{"formula": "Heusler Co₂SiV", "xc": "DFT (PBE)", "magnetization M [μ_B/atom]": 0.70}